Q: What does r²SCAN give for Ru(C) in cubic diamond (C) (q = +1, spin S = 1/2) (remark: rough, as its electronic state depends on the k-points)?
A: The Ru displacement from the ideal lattice site is 0.01 Å.